Task: estimate the PBE result for Au substituting for Ru (site 2 of 6) in Ru2IrCo (P3m1) (16.7% Au).
Answer: density of states within about 0.4 eV of the Fermi energy 1.112 states/eV per atom, degree of spin polarisation around EF -1.68 %, total magnetization of the cell 4.745 μ_B and maximum spin magnetic moment on a single atom 1.794 μ_B

Task: estimate the BLYP result for a neutral O vacancy (site 3 of 3) in NbTi3O8 (Cmmm) (24-atom cell).
Answer: density of states within about 0.4 eV of the Fermi energy 0.466 states/eV per atom

Q: What does LDA give for the Sn_{Ga} defect in InGaNSb (P3m1) (11.1% Sn doping)?
A: The density of states within about 0.4 eV of the Fermi energy is 0.225 states/eV per atom.

Task: estimate the PBEsol+D3(BJ) result for Ca2Cu6P5 (I4/mmm).
Answer: density of states within about 0.4 eV of the Fermi energy 0.208 states/eV per atom

Task: estimate the r2SCAN result for Ag substituting for Pd in Pd (Fm-3m) (1 in 27).
Answer: density of states within about 0.4 eV of the Fermi energy 1.680 states/eV per atom

Q: What does PBEsol give for the V_{Zr} (q = 0) defect in ordered Hf0.5Zr0.5C (R-3m) (supercell size: 28 atoms)?
A: The density of states within about 0.4 eV of the Fermi energy is 0.296 states/eV per atom.

Q: What does LDA+SOC give for AgAl (P-6m2) (ε_biaxial = -0.8%, strain plane (0001))?
A: The density of states within about 0.4 eV of the Fermi energy is 0.249 states/eV per atom.

Task: estimate the PBEsol result for the P_{C} defect (site 1 of 2) in Si3CGe2 (Cm) (1 of 6 replaced).
Answer: density of states within about 0.4 eV of the Fermi energy 0.145 states/eV per atom

Q: What does LDA give for the V_{Tl} (q = 0) defect in Na6TlBi (R-3m) (supercell size: 32 atoms)?
A: The density of states within about 0.4 eV of the Fermi energy is 0.349 states/eV per atom.

Task: estimate the r2SCAN result for the Sb_{Sn} defect (site 1 of 4) in SnSi2 (P3m1) (1 of 12 replaced).
Answer: density of states within about 0.4 eV of the Fermi energy 0.181 states/eV per atom

Q: What does PBEsol give for molybdenum monoarsenide (MoAs) (P63/mmc)?
A: The density of states within about 0.4 eV of the Fermi energy is 0.486 states/eV per atom.

Q: What does PBE give for the Sb_{As} defect (next to 3 Hf and 3 Zr) in ordered Hf0.5Zr0.5As (P-6m2) (25% Sb doping)?
A: The density of states within about 0.4 eV of the Fermi energy is 0.506 states/eV per atom.

Task: estimate the optB88-vdW result for an ultrathin sheet of TaWS4.
Answer: density of states within about 0.4 eV of the Fermi energy 0.395 states/eV per atom

Task: estimate the SCAN result for a neutral H interstitial in NaAlSi (P4/nmm) (under +0.75% of biaxial strain in the (001) plane, 24-atom cell).
Answer: density of states within about 0.4 eV of the Fermi energy 0.140 states/eV per atom

Task: estimate the PBEsol result for LaGdH6 (R-3m).
Answer: density of states within about 0.4 eV of the Fermi energy 0.134 states/eV per atom, degree of spin polarisation around EF -81.31 % and maximum spin magnetic moment on a single atom 6.884 μ_B

Q: What does PBEsol give for the As_{P} defect (next to 4 Si) in CuSi2P3 (P3m1) (1 of 12 replaced)?
A: The density of states within about 0.4 eV of the Fermi energy is 0.363 states/eV per atom.